Within DD-RSH-CAM, AlMg30NaO32 (space group P4/mmm) is found to have a calculated E_gap of 8.54 eV.

Al3Ga28LuO48 (space group P1) was studied in r2SCANh, where its calculated E_gap equals 4.18 eV.

Within hybrid DFT (HSE06), GaKSb4 (space group Pnma) is found to have a calculated E_gap of 0.82 eV.

In5TlS6 (space group P21/m) was studied in DD-RSH-CAM with spin-orbit coupling, where its calculated E_gap equals 1.93 eV.

Within hybrid DFT (HSE06), ZrNBr (space group Pmmn) is found to have a calculated E_gap of 2.88 eV.

Within DFT (r2SCAN), Ba3Pb2B3O9Br (space group C2221) is found to have a calculated E_gap of 3.70 eV.

Within hybrid DFT (HSE06), La2O2(SO4) (space group C2/c) is found to have a calculated E_gap of 6.88 eV. Experiment gives it a band gap of 5.3 eV (monoclinic).

KCdZn2B2O6F (space group P-31c) was studied in hybrid DFT (HSE06), where its calculated E_gap equals 4.64 eV.

Within DFT (r2SCAN), InGeTe (space group R-3m) is found to have a calculated E_gap of 0.00 eV.

MgP4 (space group P21/c) was studied in evGW0, where its calculated E_gap equals 1.41 eV.

Within DFT (r2SCAN), GaZr2 (space group I4/mcm) is found to have a calculated E_gap of 0.00 eV. As measured, GaZr2 (I4/mcm) has a band gap of 0 eV (C16, a metal, no gap).

Within hybrid DFT (HSE06), ordered In0.5GaAl0.5O3 (space group C2/m) is found to have a calculated E_gap of 4.09 eV.

Within TASK, alpha-ReCsO4 is found to have a calculated E_gap of 5.23 eV.

Within DFT (r2SCAN), Ti3Sc2Si4 (space group P21/c) is found to have a calculated E_gap of 0.00 eV.

Within r2SCANh, ordered BeSn0.0625Si0.9375As2 (space group I-4) is found to have a calculated E_gap of 1.77 eV.

VTaI6 (space group P-31m) was studied in hybrid DFT (HSE06), where its calculated E_gap equals 0.89 eV.

Within hybrid DFT (HSE06), HoSbO4 (space group P-1) (remark: 4f levels left out) is found to have a calculated E_gap of 4.28 eV.

BeCu2GeTe4 (space group I-42m) was studied in HSE06+D3, where its calculated E_gap equals 0.24 eV.

Within hybrid DFT (HSE06), ordered Cd0.6Zn0.4Te0.2S0.8 (space group Imm2) is found to have a calculated E_gap of 1.31 eV.

ordered GeSe0.875S0.125 (space group P-1) was studied in evGW0, where its calculated E_gap equals 1.64 eV.

Within hybrid DFT (HSE06), SnTi2CaO6 (space group Pmn21) is found to have a calculated E_gap of 2.18 eV.

Within HSEsol, Zn4Cd8Mg3SrTe16 (space group I-4) is found to have a calculated E_gap of 1.98 eV.

BiCa4Br5 (space group Cmmm) was studied in hybrid DFT (HSE06), where its calculated E_gap equals 2.34 eV.

Within DFT-LDA, TaZrN2 (space group P4/mmm) is found to have a calculated E_gap of 0.00 eV.